Simulation summary

Within a mean-field microkinetic model on optB88-vdW//rev-vdW-DF2 (worse than guessing on published processes), thermal ALD of Rh on Rh(211) from Rh(hfac)(CO)2, then O3, then H2 (doses: 10 Pa for 2 s then 100 Pa for 10 s then 100 Pa for 10 s, with 5 s purges, hfac: hexafluoroacetylacetonate) (remark: this model missed its lab check; every site acts as a step edge in the model; the precursor already loosens a ligand as it lands; the model has no sink for the precursor's carbon, so any that stays limits growth; saturation is unsure, as dense layers rebuild the surface; self-limited growth) is found to have a net growth per cycle (GPC) of Rh at 200 °C of 4.3 atoms/nm², a net growth per cycle (GPC) of Rh at 300 °C of 3.4 atoms/nm² and a net growth per cycle (GPC) of Rh at 400 °C of 4.5 atoms/nm².